DFT results

a-HfO₂ (6.7 OH/nm²), surface Hf atom (bonded to 6 O, and to C of the adsorbate; 3.2 Å below the adsorbate-free surface's top heavy atom) beside intact adsorbed 1,3-dimethylimidazol-2-ylidene, coverage 0.84 per nm² by PBEsol ΔSCF on r2SCAN+rVV10 geometries (remark: its lab check passed, but had no case like this; one small patch, and a learned potential made the glass; less sure for a transition metal in a compound) → core-level Hf 4f7/2 binding-energy shift (relative to the substrate's own line) 0.11 eV